Simulation summary

crystal; space group; system; method; remark; result
α-quartz silica; P3_221, trigonal; Fe_Si defect, total spin moment of 4 μB in the 0 charge state and 5 μB in the -1 charge state, with a metastable structure in the -1 charge state; HSE06; such barriers missed their lab check, and real ones can be far lower; hole capture barrier from Marcus theory (initial charge state -1) 0.22 eV
diamond cubic Si; Fd-3m; interstitial Mn, net spin 5 μB at charge +2 and 4 μB at charge +1; r²SCAN; "the carrier changes its orbital on the way; such barriers missed their lab check, and real ones can be far lower"; "Marcus activation energy for electron capture by the defect in charge state +2 1.78 eV; classical thermal barrier for hole capture from the 1D configuration-coordinate model, starting charge state +1 0.01 eV; hole capture barrier from Marcus theory (initial charge state +1) 0.01 eV"
β-Ga2O3; C2/m; As on O's site, on the O site with 3 Ga neighbours at a mean 1.87 Å, net spin 1 μB at charge +2 and 0 μB at charge +1, in a metastable form at charge +2; DD-r²SCAN; "one charge is never the lowest (negative U); such barriers missed their lab check, and real ones can be far lower"; Marcus activation energy for electron capture by the defect in charge state +2 1.25 eV
monoclinic HfO2; P21/c; As on O's site, on the O site with 3 Hf neighbours at a mean 2.08 Å, net spin 0 μB at charge +1 and 1 μB at charge 0; HISS; "it has rearranged away from the named sites; a lower electronic state was found; one charge is never the lowest (negative U); such barriers missed their lab check, and real ones can be far lower"; Marcus activation energy for electron capture by the defect in charge state +1 0.03 eV
zinc blende SiGe; -; B_i defect, alloy with ordered site occupancy, spin-only moment 1 μ_B at charge state 0, 0 μ_B at charge state -1, higher-energy metastable configuration at charge state -1; r²SCAN; "one charge is never the lowest (negative U); a lower electronic state was found; other motions may carry the capture; such barriers missed their lab check, and real ones can be far lower"; hole capture barrier from Marcus theory (initial charge state -1) 0.25 eV
4H-SiC; P63mc; interstitial Au, net spin 0 μB at charge +1 and 1 μB at charge 0, in a metastable form at charge +1; HSE06; "one charge is never the lowest (negative U); such barriers missed their lab check, and real ones can be far lower"; "Marcus activation energy for electron capture by the defect in charge state +1 0.07 eV; classical thermal barrier for hole capture from the 1D configuration-coordinate model, starting charge state 0 1.63 eV; hole capture barrier from Marcus theory (initial charge state 0) 0.62 eV"
β-silicon nitride; P6_3/m, hexagonal; C_i defect, total spin moment of 1 μB in the -1 charge state and 0 μB in the -2 charge state, with a metastable structure in the -1 charge state; HISS; such barriers missed their lab check, and real ones can be far lower; hole capture barrier from Marcus theory (initial charge state -2) 0.79 eV
diamond-cubic germanium; -; (Bi_Ge + V_Ge) complex, M_tot = 1 μ_B at q = 0, M_tot = 2 μ_B at q = -1; HISS; "the spin is unsure; such barriers missed their lab check, and real ones can be far lower"; "Marcus activation energy for electron capture by the defect in charge state 0 0.73 eV; hole capture barrier from Marcus theory (initial charge state -1) 0.10 eV"
cubic diamond (carbon); -; Al_C defect, M_tot = 2 μ_B at q = +1, M_tot = 1 μ_B at q = 0; r²SCAN; "the carrier changes its orbital on the way; less sure for a partly filled level; one charge would lose its carrier to a band; such barriers missed their lab check, and real ones can be far lower"; hole capture barrier from Marcus theory (initial charge state 0) 0.08 eV
wurtzite gallium nitride; -; Ga_N defect, M_tot = 0 μ_B at q = +4, M_tot = 1 μ_B at q = +3; r²SCAN; "one charge is never the lowest (negative U); such barriers missed their lab check, and real ones can be far lower"; "Marcus activation energy for electron capture by the defect in charge state +4 0.67 eV; classical thermal barrier for hole capture from the 1D configuration-coordinate model, starting charge state +3 0.02 eV; hole capture barrier from Marcus theory (initial charge state +3) 0.02 eV"
monoclinic zirconia; P2_1/c, monoclinic; Si_Zr defect, total spin moment of 0 μB in the 0 charge state and 1 μB in the -1 charge state, with a metastable structure in the 0 charge state; HSE06; "other motions may carry the capture; the host also self-traps holes; from an extrapolated curve; such barriers missed their lab check, and real ones can be far lower"; hole capture barrier from Marcus theory (initial charge state -1) 0.92 eV
hexagonal lanthanum oxide; -; Al_La defect, M_tot = 0 μ_B at q = 0, M_tot = 1 μ_B at q = -1; HISS; "depends on the cell's size; from an extrapolated curve; such barriers missed their lab check, and real ones can be far lower"; Marcus activation energy for electron capture by the defect in charge state 0 0.09 eV
zinc blende gallium phosphide; -; Au_Ga defect, M_tot = 2 μ_B at q = 0, M_tot = 1 μ_B at q = -1; DD-r²SCAN; "the spin is unsure; such barriers missed their lab check, and real ones can be far lower"; hole capture barrier from Marcus theory (initial charge state -1) 0.43 eV
bixbyite indium oxide; -; V_In defect, on In bonded to 6 O at 2.19 Å on average, magnetization 3 μB per cell at charge +2 and 2 μB per cell at charge +1; HSE06; "the same atoms are lower as another defect; the spin is unsure; such barriers missed their lab check, and real ones can be far lower"; Marcus activation energy for electron capture by the defect in charge state +2 0.28 eV
α-Al2O3; R-3c; Sb on Al's site, net spin 0 μB at charge +2 and 1 μB at charge +1; HSE06; "one charge is never the lowest (negative U); such barriers missed their lab check, and real ones can be far lower"; "Marcus activation energy for electron capture by the defect in charge state +2 0.45 eV; classical thermal barrier for hole capture from the 1D configuration-coordinate model, starting charge state +1 1.15 eV; hole capture barrier from Marcus theory (initial charge state +1) 0.79 eV"
HZO; Pc, monoclinic; Cu_Hf defect, M_tot = 3 μ_B at q = 0, M_tot = 2 μ_B at q = -1; DD-r²SCAN; "the same atoms are lower as another defect; the spin is unsure; the host also self-traps holes; such barriers missed their lab check, and real ones can be far lower"; hole capture barrier from Marcus theory (initial charge state -1) 0.01 eV